InGaZnO₄ (amorphous), O atom (bonded to 3 Ga; 2.57 Å from the defect) at an O vacancy holding two H (charge 0; as two H on metals; the missing O was bonded to 1 In, 1 Ga and 1 Zn; nearest metals Ga at 1.8 Å, Zn at 2.2 Å, In at 2.3 Å, Zn at 2.8 Å and Ga at 3.6 Å) by HSE06 on r2SCAN geometries (remark: such values missed their lab check; a learned potential made the glass; includes a lasting rearrangement of the glass) => quadrupole coupling C_Q of ¹⁷O 5.78 MHz
polar orthorhombic (Pca21) HfO₂ with Sc on 6.25% of the cation sites and F on 3.12% of the anion sites, 0 GPa, Hf₃₀Sc₂O₆₂F₂ quasirandom supercell, single configuration by r2SCAN+rVV10 => mean Bader charge of Sc 2.14 e, mean Bader charge of Hf 2.73 e, mean Bader charge of O -1.36 e, mean Bader charge of F -0.82 e
O vacancy in amorphous In–Ga–Zn–O with a cation ratio In:Ga:Zn of 2:1:1, simulation cell of 171 atoms, sample ID 3 by DD-PBE0 (remark: a learned potential made the glass; not checked against measurements) => transition level below conduction band (+2/0, between each charge's most stable site) 0.03 eV
adsorbed C₂H₂ on Rh(111) with preadsorbed CHC at 3.0 per nm², lateral cell area: 1.01 nm² by rev-vdW-DF2 => shortest bond from adsorbate C to surface Rh 2.00 Å, C-H bond length within the adsorbate 1.10 Å, C-C bond length within the adsorbate 1.39 Å